Computed values

| Compound | Symmetry | System | Functional | Remark | Result |
|---|---|---|---|---|---|
| gaseous SnMeEt⁺ | - | doublet, cation of: ethyl(methyl)tin | ωB97X-D3(BJ) | - | ZPE correction 2.725 eV |
| WSi2 | I4/mmm | C11b structure, in shear on (011) along [100], other stresses relaxed | r2SCAN | - | ε⊥ (normal to the slip plane) at shear strain γ = 1.4% 0.0 %; ε⊥ (normal to the slip plane) at shear strain γ = 3.5% 0.1 %; ε⊥ (normal to the slip plane) at shear strain γ = 7% 0.5 %; ε⊥ (normal to the slip plane) at shear strain γ = 10.5% 1.1 %; ε⊥ (normal to the slip plane) at shear strain γ = 14% 2.0 % |
| O₂(ads) → 2 O(ads) on Ru(0001) with 5.9 preadsorbed O atoms per nm² | - | cell cross-section 1.02 nm^2 | harmonic transition-state theory on optB88-vdW//rev-vdW-DF2 | the same calculation in rev-vdW-DF2 missed its lab check on clean surfaces' barriers; any barrier to entering the layer is left out; no saddle, as the path falls straight to the products | log10 of the reactive uptake coefficient at 300 °C, excluding site blocking by the layer 0.0 |
| wurtzite AlN with Zn on 16.7% of the cation sites and Ta on 8.33% of the cation sites | - | stress-free, one quasi-random Al36Zn8Ta4N48 cell, single domain | HSE06 | not checked against measurements | elastic tensor component C11 348 GPa; elastic tensor component C12 137 GPa; elastic tensor component C13 112 GPa; elastic tensor component C33 318 GPa; elastic tensor component C44 101 GPa |
| scandium-doped Hf₀.₅Zr₀.₅O₂, antipolar orthorhombic phase (Pbca), 6.25% of cation sites doped, 1.56% of oxygen sites vacant as compensation | - | +2% biaxial strain relative to the polar phase's (001) plane, lowest-energy orientation for this phase, one Hf₁₅Zr₁₅Sc₂O₆₃ SQS cell | r2SCAN | not checked against measurements | shortest axis of the pseudocubic unit cell 4.954 angstrom; bpc (apc ≤ bpc ≤ cpc) 5.152 angstrom; length of the longest pseudocubic cell edge 5.362 angstrom |
| Ti-alloyed polar Pca2₁ Hf₀.₅Zr₀.₅O₂ with Ti on 6.25% of cation sites | - | +1% biaxial strain relative to the polar phase's (111) plane, lowest-energy orientation for this phase, one Hf₁₅Zr₁₅Ti₂O₆₄ SQS cell | HSE06 on r2SCAN+rVV10 geometries | not checked against measurements | energy relative to the polar orthorhombic Pca2_1 film 0.0 meV per formula unit |
| AlH2Cp adsorbed on Al/Sc-terminated Al3Sc(111) | - | - | detailed balance with unit sticking on RPBE//rev-vdW-DF2 | the same calculation in rev-vdW-DF2 missed its lab check on binding energies; some starts fell apart, so it may be short-lived | log10 of the rate constant for desorption in s⁻¹ at 200 °C 10.3; log10 of the rate constant for desorption in s⁻¹ at 300 °C 11.6; log10 of the rate constant for desorption in s⁻¹ at 400 °C 12.4 |
| gaseous GeF2(OH)2 | - | name: difluorodihydroxygermane | B2GP-PLYP-D3(BJ)//ωB97X-D3(BJ) | not checked against measurements | IE_v 13.04 eV; ionization energy (adiabatic) 12.05 eV; adiabatic electron affinity Eea 0.67 eV; VDE of the anion 3.04 eV |
| hydrogen-free silicon oxycarbide glass with 9 atomic percent carbon (simulated as Si₄₂C₁₀O₆₄) | - | reaction Si-C + H2O → Si-OH + H-C of one molecule with one Si-C bond, for cleavage of one typical Si–C bond of length 1.89 Å, Si center bound to 2 O and 2 C, departing C bound to 4 Si, angles at C of 84°, 103° and 112° to the bond | r2SCAN+rVV10 | not checked against measurements; the glass is a bond-switching model | pre-reactive complex energy relative to the separated reactants (free molecule and empty glass) 0.00 eV |
| amorphous SiO2 with 4.1 OH per nm² | - | reaction Ru(tmm)(CO)3 → Ru(tmm)(CO)2* + CO (Ru(tmm)(CO)3 = tricarbonyl(trimethylenemethane)ruthenium) at a full inhibitor layer of trimethoxy(propyl)silane (bound by Si(nPr)(OMe)3 + H* → SiC5H13O2* + CH4O; 2.8 per nm²), less one molecule per cell,, 1.45 nm² cell, gas at 10 Pa | transition-state theory on HSE06-D3(BJ)//r2SCAN+rVV10 | not checked against measurements; an unconfirmed saddle; one patch of a glass that a learned potential made; the separated products may be too high; the slab has a lower form; with estimated vibrations | log10 of the site-normalized net reaction rate in s⁻¹ at 150 °C, with competing channels neglected -15.6; log10 of the site-normalized net reaction rate in s⁻¹ at 250 °C, with competing channels neglected -13.0; log10 of the site-normalized net reaction rate in s⁻¹ at 350 °C, with competing channels neglected -11.2 |
| decomposition CH₂CHCH₂NC* → CH₂CHCHNC* + H* over Ni-terminated δ-Ni₂Si(100), indexed with b < a < c | - | - | harmonic transition-state theory on optB88-vdW//rev-vdW-DF2 | the same calculation in rev-vdW-DF2 missed its lab check on barriers | log10 kf(200 °C) in s⁻¹ 3.9; log10 kf(300 °C) in s⁻¹ 5.4; log10 kf(400 °C) in s⁻¹ 6.6; log10 of the site-normalized backward rate constant in s⁻¹ at unit coverages, 300 °C 7.6 |
| diamond cubic elemental silicon | - | complex of a substitutional boron atom and a substitutional zinc atom, μ_tot(q = 0) = 1 μB, μ_tot(q = -1) = 0 μB | DD-r2SCAN | the spin is unsure; such values missed their lab check | accepting-mode phonon energy ħΩ for charge state 0, along the 0/-1 configuration coordinate 23 meV; relaxation energy in charge state -1, from the equilibrium geometry of charge state 0 0.12 eV; HR factor, q = -1, starting at the q = 0 geometry 4.4; accepting-mode phonon energy ħΩ for charge state -1, along the 0/-1 configuration coordinate 27 meV; FWHM at 0 K of the luminescence from electron capture by a centre of charge 0 0.14 eV |
| splitting of surface-bound Mo(NH₃)(CO) into surface-bound Mo(NH₂)(CO) and one hydrogen adatom on the (001) face of beta-Mo₂N terminated by molybdenum and nitrogen | - | - | rev-vdW-DF2 | this method missed its lab check | activation energy from the adsorbed reactant 0.90 eV |
| aqueous half-reaction [WO2(OH)2(H2O)2] + e⁻ ⇌ [WO(OH)4(H2O)]⁻ | - | - | ωB97M-V/SMD//B3LYP-D4 with 12 explicit outer waters | the method's mean absolute error on like measurements is 0.19 V | standard potential E° vs. SHE -0.69 V |
| electron-impact polar dissociation of BH gas to H⁻ + B⁺ | - | - | B2GP-PLYP-D3(BJ)//ωB97X-D3(BJ) | not checked against measurements | Eth (thermochemical, 0 K) 11.35 eV |
| tetragonal Ge1 Si3 | P4̄m2 | cadmium substituting for germanium, chemically ordered alloy | DD-RSH-CAM | - | shortest Cd–Si separation, defect charge 0 2.49 angstrom; Δr(Cd) from the lattice site, q = 0 0.08 angstrom; shortest Cd–Si separation, defect charge -1 2.49 angstrom; Δr(Cd) from the lattice site, q = -1 0.04 angstrom; shortest Cd–Si separation, defect charge -2 2.49 angstrom; Δr(Cd) from the lattice site, q = -2 0.01 angstrom |
| gaseous Ti(SH)2 | - | name: bis(sulfanyl)titanium | ωB97M-V//ωB97X-D3(BJ) | not checked against measurements; a ground state's spin is unsure | adiabatic electron affinity Eea 1.38 eV |
| amorphous oxide with a metal composition of In:Ga:Zn = 2:3:1 | - | O atom (of a hydroxyl; neighbours Ga at 2.01 Å (which has 5 O), Zn at 2.05 Å (5 O), Ga at 2.14 Å (5 O); H at 1.000 Å; 1.0 Å from the defect) at interstitial H (charge -1; as a hydroxyl; nearest metals Zn at 2.5 Å, Ga at 2.5 Å, Ga at 2.6 Å, Ga at 2.8 Å and Ga at 3.2 Å) | r2SCAN ΔSCF | a learned potential made the glass; metals trap two of the electrons, and in HSE06 such forms are almost never as stable as charge +1; without the cell's charged background, about 0.2 eV higher per unit of positive charge | O 1s core-level shift (CLS) from the mean O binding energy in the pristine film 1.25 eV |
| Hf₀.₅Zr₀.₅O₂ (polar orthorhombic, No. 29) doped with Y and Ta on 6.25% and 6.25% of the cation sites respectively | - | (001) epitaxial film, 0% biaxial strain, alloy modeled by one Hf₁₄Zr₁₄Y₂Ta₂O₆₄ SQS | LDA | not checked against measurements | cell length a 5.202 angstrom; b-axis lattice constant 5.007 angstrom; unit-cell parameter c 5.024 angstrom |
| monoclinic HfO2 | P21/c | interstitial C, net spin 1 μB at charge +3 and 0 μB at charge +2, in a metastable form at charge +3 | r2SCAN | one charge is never the lowest (negative U); this method missed its lab check | triple donor level (3+/2+) above Ev 0.23 eV; triple donor level (3+/2+) below Ec 4.36 eV |
| amorphous Ga-Zn-O with Ga:Zn = 5:1 | - | O atom (bonded to 3 Ga; 3.46 Å from the defect) at an O vacancy holding one H (charge +1; as H on metal; the missing O was bonded to 3 Ga; nearest metals Ga at 1.8 Å, Ga at 2.2 Å, Ga at 2.4 Å, Ga at 3.3 Å and Ga at 3.5 Å) | LAK on r2SCAN geometries | such values missed their lab check; a learned potential made the glass | ¹⁷O QCC (C_Q) 4.94 MHz |
| surface step AlI* + H* → Al* + HI* on a RhAl(110) surface terminated by both Al and Rh | - | - | r2SCAN+rVV10//rev-vdW-DF2 | this method puts whole depositions too far uphill | ΔEr (each adsorbed species calculated separately) 2.05 eV |
| titanium–oxygen bond rupture by H₂O₂ in water, with the oxygen–oxygen bond preserved, for the Ti(OH)₃–OSi(OH)₃ cluster representing titanium silicate | - | 3 additional explicit water molecules, 1 M etchant, pathway in which the metal first binds the incoming group | PBE0-D3(BJ)/SMD//B3LYP-D4 | this method missed its lab check; a lower path may exist; the metal has fewer neighbors than in many solids, so may react far more easily than its film; the metal may hold too few waters; ωB97M-V's barriers on metals are below measured ones; forms with a further bridge, which can be much lower, were left out | ΔG‡ at 25 °C (maximum rise in G from the reactants or any prior minimum) 47.0 kJ/mol; log10 of the per-bond transition state theory rate in s⁻¹ at 25 °C in 1 M etchant 4.6 |
| diamond (carbon) | - | substitutional zinc atom | DD-RSH-CAM | - | shortest Zn–C separation, defect charge -2 1.79 angstrom; Δr(Zn) from the lattice site, q = -2 0.00 angstrom |
| hydroxylated bixbyite Y₂O₃(111) slab with 3.1 OH_br per nm² plus 1.0 adsorbed HF per nm² | - | 1.94 nm^2 surface supercell | r2SCAN+rVV10 | - | vacuum level shift relative to the unmodified surface, referenced to the electrostatic potential deep in the slab -0.07 eV |
| Si–H bond cleavage in Si(SiH₃)(OH)₂-H (Si cluster model) by H2O in aqueous solution | - | neat H₂O, associative path, 3 added explicit H₂O | DLPNO-CCSD(T)/CBS//B3LYP-D4 plus ωB97M-V/SMD solvation | this method missed its lab check | Gibbs energy change ΔG for forming the prereaction complex from the separated reactants at 25 °C 12.1 kJ/mol; Gibbs free energy change for forming the intermediate adduct from the separated reactants at 25 °C 100.2 kJ/mol; ΔG_TS2 (Si-H breaking + H transfer, T = 25 °C, relative to the free reactants) 106.2 kJ/mol; relative Gibbs energy of the post-reaction complex (25 °C, separated reactants as zero) -72.0 kJ/mol |
| α-PbO2-type TiO2 with 3 Hf for Ti in 8 formula units | - | one quasi-random cell, stress-free | PBEsol | the same calculation in r2SCAN+rVV10 missed its lab check; these methods wrongly put other TiO2 phases below rutile; the α-PbO2-type cell's phonons weren't tested | E − E_rutile -30.4 meV per formula unit |
| dissociation of adsorbed CH₃NCH into CH₃NC* and H* on Al-terminated RuAl(100) | - | - | harmonic transition-state theory on RPBE//rev-vdW-DF2 | - | log10 kf(200 °C) in s⁻¹ 0.9; log10 kf(300 °C) in s⁻¹ 3.0; log10 kf(400 °C) in s⁻¹ 4.4; log10 of the site-normalized backward rate constant in s⁻¹ at unit coverages, 300 °C 9.8 |
| the gas-phase reaction Ir(iPr-amd)(CO)2 → Ir(iPr-amd)(CO) + CO | - | iPr-amd: N,N'-diisopropylacetamidinato | ωB97M-V//PBE0-D3(BJ) | not checked against measurements | bond dissociation energy at 298 K (as an enthalpy) 265.6 kJ/mol; reaction free energy at 298 K and 1 bar 219 kJ/mol; reaction free energy at 500 K and 1 bar 186 kJ/mol; reaction free energy at 700 K and 1 bar 154 kJ/mol |
| gaseous Hf(OtBu)2⁻ | - | doublet, anion of: bis(tert-butoxo)hafnium | ωB97X-D3(BJ) | - | ZPE correction 6.806 eV |
| amorphous oxide with a metal composition of In:Ga:Zn = 2:1:1 | - | O atom (bonded to 2 In and 1 Ga; 2.51 Å from the defect) at an O vacancy (charge +2; the missing O was bonded to 1 In and 2 Ga; nearest metals In at 2.1 Å, Ga at 2.6 Å, Ga at 2.7 Å, Zn at 3.2 Å and In at 3.3 Å) | r2SCAN | such values missed their lab check; a learned potential made the glass; the sign means little, as η is near 1 | ¹⁷O QCC (C_Q) 4.93 MHz; EFG asymmetry parameter η 0.93 |
| zinc-blende SiGe | F4̄3m | iron substituting for silicon, ordered alloy, total magnetic moment 4 μB for q = 0 and 5 μB for q = -1 | HISS | the spin is unsure; such values missed their lab check | vertical transition energy for radiative electron capture, initial charge state 0 1.05 eV; vertical optical transition energy for electron ionization at q = -1 1.16 eV; vertical emission energy for recombination of a valence band hole with the defect in charge state -1 0.19 eV; E_opt (vertical), hole photoionization to the valence band from charge 0 0.30 eV |